Computed values

crystal	symmetry	case	theory	result
antifluorite Li2S	Fm-3m	-	DD-RSH-CAM	calculated band gap 5.48 eV
W2MoTe6	Cmcm	-	HSE06	calculated band gap 1.23 eV
MgCd2WO6	R3	-	DD-r2SCANH with spin-orbit coupling	excess of the least direct gap over the band gap by DD-r2SCANH 0.16 eV
LiEuSb	P63/mmc	-	r2SCAN	formation energy -1.05 eV per atom
MgNi2TeO6	R3	-	r2SCAN+U	energy above competing phases 13 meV/atom
Li2Cu2Co5O10	P-3m1	-	r2SCAN	formation energy -1.37 eV per atom
Li3Cu2FeO6	C2/m	start: HSE06	DFT (HSE06)	band gap of the HSE06 run from which G0W0 starts 1.82 eV
Ti2H3	P-4m2	-	PBEsol	density 4.04 g/cm³; states at Fermi level 0.42 per eV per atom